trigonal K4B3N3 (No. 150) by r²SCAN => intermediate principal plasma energy normalized to the largest 1
hexagonal CaCuSi (No. 187) by r²SCAN => intermediate principal plasma energy normalized to the largest 1
rhombohedral Li3Lu2Te4 (No. 166) by r²SCAN+rVV10 => intermediate principal plasma energy normalized to the largest 1
hexagonal ScAuGe (No. 186) by r²SCAN (remark: only rough, in a semimetal) => intermediate principal plasma energy normalized to the largest 1
tetragonal Na2Sr2Pd (No. 139) by r²SCAN => intermediate principal plasma energy normalized to the largest 0.92
rutile TaO2 by r²SCAN => intermediate principal plasma energy normalized to the largest 0.40, imaginary part of the interband dielectric function averaged over 800–2500 nm 0.8, mean absorption cross section per unit volume of a small sphere in water at wavelengths from 700 to 1350 nm 13.7 μm² per μm³, mean absorption cross section per unit volume of a small sphere in water at wavelengths from 400 to 700 nm 33.5 μm² per μm³
tetragonal ScHfN2 (No. 123) by r²SCAN => intermediate principal plasma energy normalized to the largest 1
tetragonal Sc3Ti2N5 (No. 139) by r²SCAN => intermediate principal plasma energy normalized to the largest 1, imaginary part of the interband dielectric function averaged over 800–2500 nm 4.5, mean absorption cross section per unit volume of a small sphere in water at wavelengths from 700 to 1350 nm 26.0 μm² per μm³, mean absorption cross section per unit volume of a small sphere in water at wavelengths from 400 to 700 nm 11.3 μm² per μm³